| compound | symmetry | case | theory | electron effective mass [electron masses] |
|---|---|---|---|---|
| Pb2SSe | P4/nmm | +1.5% biaxial strain in the (001) plane | r2SCAN meta-GGA | 0.17 |